DFT results

Calculations on the (001) surface of TaVSi [Pnma] (3.9 Å film) with PET-OMat-S (machine-learned potential) yield a surface energy σ of 2.70 J/m^2.
With r2SCAN meta-GGA, we obtain for orthorhombic ordered BaSe₀.₇₅Te₀.₂₅ [#47] an incompressibility of 36 GPa.